{"compound": "H2 adsorbed on bare Cu(100)", "system": "coverage 0.99 per nm², intact", "method": "r2SCAN+rVV10", "distortion energy of the surface on adsorption [eV]": 0.03, "adsorbate strain energy (distortion/interaction analysis) [eV]": 0.03, "interaction energy between the distorted adsorbate and distorted surface [eV]": -0.14, "nonlocal dispersion component of E_ads [eV]": -0.06, "ΔZPE_ads [eV]": 0.08, "highest harmonic ν̃ of the adsorbate [cm^-1]": 3753}
{"compound": "Ti(OiPr)4 adsorbed on bare Cu2O(111)", "system": "non-dissociative adsorption, θ = 0.81 nm⁻²", "method": "r2SCAN+rVV10", "distortion energy of the surface on adsorption [eV]": 1.02, "adsorbate strain energy (distortion/interaction analysis) [eV]": 1.99, "interaction energy between the distorted adsorbate and distorted surface [eV]": -6.38, "nonlocal dispersion component of E_ads [eV]": -1.23}
{"compound": "SiMe3(NMe2) adsorbed on bare amorphous Al2O3", "system": "coverage 0.90 per nm², intact", "method": "r2SCAN+rVV10", "remark": "one small patch, and a learned potential made the glass; at best metastable, as a reacted form is lower in r2SCAN+rVV10", "distortion energy of the surface on adsorption [eV]": 0.44, "adsorbate strain energy (distortion/interaction analysis) [eV]": 0.25, "interaction energy between the distorted adsorbate and distorted surface [eV]": -2.64, "nonlocal dispersion component of E_ads [eV]": -0.39}
{"compound": "MeOH adsorbed on AlN(10-10), with one NH2 on each top Al and one H on each top N", "system": "non-dissociative adsorption, θ = 1.08 nm⁻²", "method": "r2SCAN+rVV10", "distortion energy of the surface on adsorption [eV]": 0.25, "adsorbate strain energy (distortion/interaction analysis) [eV]": 0.08, "interaction energy between the distorted adsorbate and distorted surface [eV]": -0.93, "nonlocal dispersion component of E_ads [eV]": -0.17, "ΔZPE_ads [eV]": 0.03, "highest harmonic ν̃ of the adsorbate [cm^-1]": 3070}
{"compound": "BCl₃ on clean TiC(100)", "system": "non-dissociative adsorption, θ = 0.82 nm⁻²", "method": "r2SCAN+rVV10", "distortion energy of the surface on adsorption [eV]": 0.30, "adsorbate strain energy (distortion/interaction analysis) [eV]": 2.75, "interaction energy between the distorted adsorbate and distorted surface [eV]": -5.00, "nonlocal dispersion component of E_ads [eV]": -0.46, "ΔZPE_ads [eV]": 0.01, "highest harmonic ν̃ of the adsorbate [cm^-1]": 857}
{"compound": "HfCp(NMe2)3 adsorbed on bare hexagonal La2O3(0001)", "system": "non-dissociative adsorption, θ = 0.83 nm⁻²", "method": "r2SCAN+rVV10", "distortion energy of the surface on adsorption [eV]": 0.62, "adsorbate strain energy (distortion/interaction analysis) [eV]": 1.85, "interaction energy between the distorted adsorbate and distorted surface [eV]": -4.66, "nonlocal dispersion component of E_ads [eV]": -1.07}
{"compound": "WCl₅/α-quartz SiO₂(0001) (bare, Si–O–Si-terminated)", "system": "non-dissociative adsorption, θ = 0.70 nm⁻²", "method": "r2SCAN+rVV10", "distortion energy of the surface on adsorption [eV]": 0.00, "adsorbate strain energy (distortion/interaction analysis) [eV]": 0.01, "interaction energy between the distorted adsorbate and distorted surface [eV]": -0.43, "nonlocal dispersion component of E_ads [eV]": -0.32, "ΔZPE_ads [eV]": 0.01, "highest harmonic ν̃ of the adsorbate [cm^-1]": 419}
{"compound": "XeF2 adsorbed on hydroxylated β-Ga2O3(010), with 5.8 terminal OH and 5.8 bridging OH per nm²", "system": "coverage 0.73 per nm², intact", "method": "r2SCAN+rVV10", "remark": "at best metastable, as a reacted form is lower in r2SCAN+rVV10", "distortion energy of the surface on adsorption [eV]": 0.18, "adsorbate strain energy (distortion/interaction analysis) [eV]": 0.06, "interaction energy between the distorted adsorbate and distorted surface [eV]": -1.03, "nonlocal dispersion component of E_ads [eV]": -0.28, "ΔZPE_ads [eV]": 0.02, "highest harmonic ν̃ of the adsorbate [cm^-1]": 550}
{"compound": "GaMe3 adsorbed on fluorinated bixbyite Y2O3(111), with 9.3 F per nm²", "system": "non-dissociative adsorption, θ = 0.52 nm⁻²", "method": "r2SCAN+rVV10", "remark": "one of several forms of this termination", "distortion energy of the surface on adsorption [eV]": 0.20, "adsorbate strain energy (distortion/interaction analysis) [eV]": 0.41, "interaction energy between the distorted adsorbate and distorted surface [eV]": -2.11, "nonlocal dispersion component of E_ads [eV]": -0.38}
{"compound": "HCOOH adsorbed on hydroxylated bixbyite In2O3(111), with 3.4 bridging OH per nm²", "system": "coverage 0.56 per nm², intact", "method": "r2SCAN+rVV10", "remark": "at best metastable, as a reacted form is lower in r2SCAN+rVV10", "distortion energy of the surface on adsorption [eV]": 1.40, "adsorbate strain energy (distortion/interaction analysis) [eV]": 1.97, "interaction energy between the distorted adsorbate and distorted surface [eV]": -4.61, "nonlocal dispersion component of E_ads [eV]": -0.29, "ΔZPE_ads [eV]": 0.09, "highest harmonic ν̃ of the adsorbate [cm^-1]": 3134}
{"compound": "Si₂H₆ on the unhydroxylated, clean rutile TiO₂(110) slab", "system": "non-dissociative adsorption, θ = 0.87 nm⁻²", "method": "r2SCAN+rVV10", "remark": "at best metastable, as a reacted form is lower in r2SCAN+rVV10", "distortion energy of the surface on adsorption [eV]": 0.04, "adsorbate strain energy (distortion/interaction analysis) [eV]": 0.03, "interaction energy between the distorted adsorbate and distorted surface [eV]": -0.74, "nonlocal dispersion component of E_ads [eV]": -0.31}
{"compound": "acetic acid adsorbed on InP(100)-(2×2), ending in P dimers with one H each", "system": "non-dissociative adsorption, θ = 0.72 nm⁻²", "method": "r2SCAN+rVV10", "distortion energy of the surface on adsorption [eV]": 0.06, "adsorbate strain energy (distortion/interaction analysis) [eV]": 0.06, "interaction energy between the distorted adsorbate and distorted surface [eV]": -0.88, "nonlocal dispersion component of E_ads [eV]": -0.22}
{"compound": "Si₂H₆ adsorbed on GaN(0001) with OH on 3/4 of the top Ga atoms and H₂O on the remaining 1/4", "system": "non-dissociative adsorption, θ = 0.95 nm⁻²", "method": "r2SCAN+rVV10", "remark": "the slab has an unscreened polarization field; the surface is metastable, as it has a lower form", "distortion energy of the surface on adsorption [eV]": 0.02, "adsorbate strain energy (distortion/interaction analysis) [eV]": 0.05, "interaction energy between the distorted adsorbate and distorted surface [eV]": -0.39, "nonlocal dispersion component of E_ads [eV]": -0.22}